First-principles data

ωB97M-V//ωB97X-D3(BJ) predicts that gaseous CF3CF2CH2O (remark: not checked against measurements) has an adiabatic electron affinity (AEA) of 2.61 eV.

DFT-r2SCAN gives a freestanding nanowire (growth direction [2$\bar{1}$$\bar{1}$0], diameter 0.81 nm) of hexagonal Os in P6$_3$/mmc (10 atoms per period) (remark: this method missed its lab check on elements' work functions; magnetic here, unlike the bulk, perhaps spuriously) an electron work function of 5.03 eV.

r2SCAN+rVV10 gives B3-type AlN with Sc at 41.7% cation-site occupancy (zero stress, one Al$_{28}$Sc$_{20}$N$_{48}$ special quasirandom structure (SQS)) an average AIM (Bader) charge of Al of 2.48 e, an average AIM (Bader) charge of Sc of 1.86 e and an average AIM (Bader) charge of N of -2.22 e.

r2SCAN+rVV10 gives polar orthorhombic (Pca21) HfO$_2$ with Ca on 3.12% of the cation sites and compensating vacancies on 1.56% of the O sites ((001)-oriented film at +3% epitaxial strain, biaxial, one Hf$_{31}$CaO$_{63}$ special quasirandom structure, uniform switching through the Pbcm phase, oxygen ions passing through the cation planes) a mean distance moved by the anions relative to the cations of 0.757 Å and an effective charge per anion over the polarisation reversal path of -2.10 e.

PBE0-D3(BJ) on r2SCAN+rVV10 geometries gives the reaction Si-C + HF → Si-F + H-C of one molecule with one Si-C bond in H-free amorphous silicon oxycarbide with 9 at.% C (Si$_{42}$C$_{10}$O$_{64}$ model) (r(Si–C) = 2.05 Å, one bond selected for low E$_{TS}$, attacked Si CN = 2 (O) + 2 (C), leaving C CN = 4 (Si), θ(Si–C–Si) = 100°/101°/113° to this bond) (remark: the glass is a bond-switching model) a calculated gamma-point energy gap of the simulation cell before exposure to the molecule of 6.71 eV, a calculated zone-centre energy gap of the cell before the neighbouring molecule reacts of 6.71 eV, a calculated electronic gap of the cell at k = 0 in the transition state (TS) of 6.00 eV and a calculated HOMO–LUMO gap of the product cell at Γ of 6.86 eV.

LC-ωPBE-D3(BJ)/SMD//B3LYP-D4 predicts that the aqueous cleavage of the Si-O bond of Si(OH)2-O in the ring Si(OH)2O(Si(OH)2O)2 (a cluster model of strained SiO2) by HF2⁻ (associative pathway, 3 additional explicit waters, etchant concentration 1 mol/L) (remark: this method missed its lab check) has a reactant-complex free energy at 25 °C, referenced to the free reactants of -13.7 kJ/mol, a Gibbs free energy of the first transition state (Si-F bond formation) relative to the separated reactants at 25 °C of 35.6 kJ/mol, a Gibbs free energy of the intermediate (adduct) relative to the separated reactants at 25 °C of 25.8 kJ/mol, a ΔG$_{TS2}$ (Si-O breaking + H transfer, T = 25 °C, relative to the free reactants) of 34.6 kJ/mol and a ΔG$_{PC}$ relative to isolated reactants (T = 25 °C) of 0.0 kJ/mol.

rev-vdW-DF2//r2SCAN+rVV10 gives the reaction O-H* + SiMe3Cl → O-SiMe2Cl* + CH4 (first ligand exchange) on α-cristobalite SiO$_2$(101) with 4.9 Q3 silanols (single Si-OH) per nm² (1.63 nm² supercell) (remark: not checked against measurements; other bonds change too) a reaction energy from separated reactants to separated products of -1.41 eV, a reaction energy excluding product desorption (separated reactants to adsorbed products) of -1.51 eV and a desorption energy E$_{des}$ (gaseous product) of 0.10 eV.

HSE06 on r2SCAN geometries gives an O atom (bonded to 1 In, 1 Ga and 2 Zn at 1.85 to 2.28 Å) in low-density a-InGaZnO$_4$ (ρ = 5.53 g/cm³) (pristine structure from quench run 2) (remark: such values missed their lab check; a learned potential made the glass) a ¹⁷O C_Q of -3.98 MHz.

transition-state theory on r2SCAN+rVV10 gives tetrakis(dimethylamido)molybdenum adsorbed on a full inhibitor layer of aniline (bound by aniline → C6H6N* + ½ H2; 4.5 per nm²), less one molecule per cell, on clean TiN(100) surface (surface cell area 1.78 nm²) (remark: not checked against measurements; with estimated vibrations) an Arrhenius activation energy of molecular desorption at 250 °C of 0.65 eV, a log10 of the frequency factor for molecular desorption in s⁻¹ at 250 °C of 18.6, a log10 of the rate coefficient for molecular desorption in s⁻¹ at 150 °C of 10.8 and a log10 of the rate coefficient for molecular desorption in s⁻¹ at 250 °C of 12.4.

a mean-field microkinetic model on RPBE//rev-vdW-DF2 (worse than guessing on published processes) predicts that an AB-type thermal ALD process (A = Ti(C$_6$H$_6$)$_2$, B = SiH$_3$Cl) for TiSi$_2$ on Si-terminated TiSi$_2$(111) in the C54 structure (doses: 10 Pa for 2 s then 100 Pa for 10 s, with 5 s purges) (remark: this model missed its lab check; the model has no sink for the precursor's carbon, so any that stays limits growth; saturation is unsure, as dense layers rebuild the surface; no growth of TiSi2; that may be false, as this functional puts deposition too far uphill) has a net Si deposition per ALD cycle at 400 °C of 0.00 atoms/nm² and a net Ti deposition per ALD cycle at 400 °C of 0.00 atoms/nm².

r2SCAN on r2SCAN+rVV10 geometries predicts that the (11$\bar{2}$0) 180° domain wall in wurtzite Al$_{0.958}$B$_{0.042}$N (armchair IDB, one random alloy configuration, 240 sites) (remark: not checked against measurements) has a domain wall energy density of 296 mJ/m² and a mean energy barrier for one-step propagation of a planar domain wall of 284 mJ/m².

DFT-r2SCAN predicts that a Zn atom (bonded to 4 O; to 5 O without the defect; 2.74 Å from the defect) at an O vacancy (charge 0; the missing O was bonded to 1 In, 1 Ga and 2 Zn; nearest metals Ga at 1.4 Å, Zn at 1.4 Å, In at 2.5 Å, Zn at 2.7 Å and Zn at 3.4 Å) in non-crystalline In–Ga–Zn oxide with [In]:[Ga]:[Zn] = 1:3:2 (remark: not checked against measurements; a learned potential made the glass; with the core hole its sign may differ) has a ΔE$_B$(Zn 1s, initial state) with respect to the pristine-film Zn average of 0.60 eV and a Zn 1s binding energy shift in the initial-state approximation, relative to the same atom without the defect of 0.41 eV.

LAK on r2SCAN geometries gives an O atom (bonded to 2 In and 2 Zn; 2.67 Å from the defect) at interstitial H (charge -1; as H on metal; nearest metals Zn at 1.7 Å, In at 2.0 Å, In at 2.8 Å, In at 3.0 Å and Zn at 3.1 Å) in amorphous In-Ga-Zn oxide (In:Ga:Zn = 5:1:6) (remark: such values missed their lab check; a learned potential made the glass; usually not the lowest form at this charge; the sign means little, as η is near 1) a ¹⁷O C_Q of 1.97 MHz.

r2SCAN+rVV10 predicts that the reaction Si-O + H2O → Si-OH + H-O of one molecule with one Si-O bond in amorphous-phase Si$_2$N$_2$O (product of the attack on Si with 3 O and 1 N neighbours, at one 1.63 Å bond chosen for a low-lying transition state, the departing O joined to 2 Si at 122° to the bond) (remark: a learned potential made the glass; the attacked bond doesn't fully break) has a Si–O distance for the scissile bond (attacked to departing atom) of 1.93 Å, a Si···O separation of the attacked centre and the guest molecule's O of 1.67 Å, an O(molecule)–H(transferred) distance of 2.12 Å and an interatomic distance between the departing O and the migrating H of 0.99 Å.

ωB97M-V//ωB97X-D3(BJ) predicts that gaseous GeMe3(NMe2) (name: (dimethylamino)trimethylgermane) has a N 2p component of the MO emptied upon vertical ionization of 69 %, a H 1s component of the MO emptied upon vertical ionization of 17 %, a C 2p component of the MO emptied upon vertical ionization of 9 % and a root-mean-square orbital radius r$_{rms}$ of the electron removed by vertical ionization of 1.6 Å.

LAK ΔSCF on r2SCAN geometries predicts that an In atom (neighbours O at 2.07, 2.08, 2.11, 2.22, 2.34 and 2.62 Å; nearest metal In at 3.24 Å) in non-crystalline In–Ga–Zn oxide with [In]:[Ga]:[Zn] = 2:2:1 (pristine structure from quench run 4) (remark: not checked against measurements; a learned potential made the glass) has a core-electron binding energy shift ΔCEBE of In 3d from the In mean in the defect-free film of 0.15 eV.

DFT-r2SCAN predicts that near-interfacial V_O in an amorphous HfO$_2$/In$_3$GaZn$_2$O$_8$ bilayer, both layers amorphous (6.0 Å into the amorphous HfO2 from interface 2, total charge +2, reaction: H in the O vacancy + H on a nearby anion → the vacancy + H2) (remark: one path at one site in one model; not checked against measurements) has an activation energy of the forward reaction of 1.79 eV, a barrier height for the reverse reaction of 0.47 eV and a reaction energy, ΔE of 1.32 eV.

harmonic transition-state theory on rev-vdW-DF2 gives the loss of one H atom from adsorbed CH$_3$CH$_2$CH$_2$CH$_3$ to the Al/Ni-terminated NiAl(110) surface, leaving CH$_3$CH$_2$CH$_2$CH$_2$* and H* (remark: this method missed its lab check on barriers) a log10 of the forward rate constant in s⁻¹ at 200 °C of -0.8, a log10 of the forward rate constant in s⁻¹ at 300 °C of 1.4, a log10 of the forward rate constant in s⁻¹ at 400 °C of 3.0, a log10 k$_b$ (s⁻¹ per site, unit coverages) at 300 °C of 7.9 and a log10 γ at 300 °C, γ = reaction probability per gas-surface collision of -11.2.

transition-state theory on rev-vdW-DF2//r2SCAN+rVV10 gives the reaction MoCp2H2 → C10H11Mo* + H* (by C-H scission; MoCp2H2 = bis(cyclopentadienyl)dihydridomolybdenum) at a full inhibitor layer of (dimethylamino)trimethylsilane (bound by SiMe3(NMe2) → SiC5H14N* + ½ H2; 2.0 per nm²) on Mo (110), bare (at a gas pressure of 10 Pa, in a 1.54 nm² simulation cell) (remark: not checked against measurements; from a constrained structure, not a true saddle; the inhibitors move aside, over an unknown barrier; the top may be a constrained point on the way into the layer; with estimated vibrations) an Arrhenius activation energy of the surface reaction starting from the adsorbed state at 250 °C of 0.70 eV, a log10 of the first-order rate constant for reaction of the adsorbed species, in s⁻¹, at 250 °C of 5.3, a log10 of the rate constant of the reverse reaction in s⁻¹ at 250 °C of -9.0 and a log10 of the reaction probability per surface collision at 250 °C of -7.3.

r2SCAN+rVV10 gives the reaction Si-O + H2 → Si-H + H-O of one molecule with one Si-O bond in organosilicate glass (SiCOH) with CH3/Si = 1 (Si$_{22}$C$_{22}$O$_{33}$H$_{66}$ model) (at one 1.64 Å bond picked for a low transition state, with the attacked Si bonded to 2 O and 2 C, and the leaving O to 2 Si at an angle of 137° to the bond, before the molecule comes) (remark: the glass is a bond-switching model) a Bader charge on the attacked Si atom of 3.04 e and a net Bader charge on the departing O of -1.64 e.

rev-vdW-DF2 in Quantum ESPRESSO on VASP's geometries predicts that HfS$_2$ on H-MoTe$_2$ (antiparallel heterobilayer, AbA BaC stacking) (sites labeled bottom to top, uppercase for anions and lowercase for cations, strained to the same lattice parameter) (remark: not checked against measurements; rough, as the gap is nearly or fully closed) has a potential step ΔV (upper minus lower vacuum) of -261.8 mV.

r2SCAN+rVV10 predicts that polar orthorhombic (Pca21) Hf0.5Zr0.5O2 with Al on 6.25% of the cation sites and compensating vacancies on 1.56% of the O sites ((001) film at +2% biaxial strain, one quasi-random Hf15Zr15Al2O63 cell, uniform polarization reversal with oxygen crossing the cation planes, through Pbcm) has a volume per cation site at the transition state of 33.19 Å^3 and a calculated energy gap (at the transition state) of 3.62 eV.

r2SCAN + a Boltzmann size-effect model predicts that rhombohedral Ca$_2$Pd$_3$Ge in R$\bar{3}$m (single-crystalline, (11$\bar{2}$0) top surface, I ∥ [1$\bar{1}$0$\bar{1}$], specularity parameter p = 0 at all surfaces) (remark: not checked against measurements; its bulk resistivity comes from a calculation that missed its lab check) has a ρ(295 K) of a square wire, w = h = 5 nm of 43.8 μΩ cm, a ρ(295 K) of a square wire, w = h = 10 nm of 28.2 μΩ cm and a ρ(295 K) of a square wire, w = h = 20 nm of 20.2 μΩ cm.

PBE0-D3(BJ) gives the gas-phase reaction GaH3 → GaH + H2 a magnitude of the imaginary frequency at the transition state of 1206 cm-1, a shortest Ga-H distance in the transition state (breaking bond) of 1.543 Å, a longest Ga-H distance in the transition state (breaking bond) of 1.804 Å and a r$_{TS}$(H-H, forming) of 1.469 Å.